DFT results

Task: estimate the DFT-r2SCAN result for a Pd3In(1 1 1) slab in Pm-3m (9.1 Å slab).
Answer: WF 4.74 eV

Task: estimate the DFT (LDA) result for a Ta5NbN6(10-10) slab in P-62m (4.5 Å slab).
Answer: WF 4.57 eV

Q: What does DFT-r2SCAN give for a sheet of Sn3Ge3H2 (Br-terminated in place of the outermost H)?
A: The WF is 5.55 eV.

Q: What does DFT-r2SCAN give for a Cu2TlSe2(1 0 0) slab in I4/mmm (7.6 Å slab)?
A: The WF is 5.17 eV.